transition-state theory on optB88-vdW//r²SCAN+rVV10 predicts that the reaction Mo(NMe2)4 → C8H23MoN4* + H* (by C-H scission; Mo(NMe2)4 = tetrakis(dimethylamido)molybdenum) at a full inhibitor layer of butanethiol (bound by BuSH → C4H9S* + ½ H2; 6.1 per nm²) on clean W(110) (1.48 nm² slab cell, gas phase at 10 Pa) (remark: not checked against measurements; from a constrained structure, not a true saddle; with estimated vibrations) has a Arrhenius activation energy of the reaction from the adsorbed state (250 °C) of 7.49 eV, a log10 of the rate constant of the reaction from the adsorbed state in s⁻¹ (250 °C) of -63.5 and a log10 of the reaction probability per collision (250 °C) of -77.3.
transition-state theory on r²SCAN+rVV10 predicts that the reaction Ru(tmm)(CO)3 → Ru(tmm)(CO)2* + CO (Ru(tmm)(CO)3 = tricarbonyl(trimethylenemethane)ruthenium) at a full inhibitor layer of butanethiol (bound by BuSH + F* → C4H9S* + HF; 4.2 per nm²), less one molecule per cell, on a-HfO₂ (F coverage: 6.7 nm⁻²) (1.19 nm² slab cell, gas phase at 10 Pa) (remark: not checked against measurements; one patch of a glass that a learned potential made; the slab has a lower form; with estimated vibrations) has a Arrhenius activation energy of the reaction from the adsorbed state (250 °C) of 1.90 eV, a log10 of the prefactor of the reaction from the adsorbed state in s⁻¹ (250 °C) of 12.7, a log10 of the rate constant of the reaction from the adsorbed state in s⁻¹ (250 °C) of -5.6, a log10 of the reverse rate constant in s⁻¹ (250 °C) of 10.9 and a log10 of the reaction probability per collision (250 °C) of -16.8.